Simulation summary

## Cr₃W₄CN₆ (P3m1, no. 156)
GGA-PBEsol results
N(E) within ~0.4 eV of E_F: 0.623 states/eV per atom

## Mo-Al compound Mo₃Al₈ (C2/m, no. 12)
r²SCAN results
lattice constant a: 9.173 Å
b lattice parameter: 3.633 Å
c-axis lattice parameter: 10.03 Å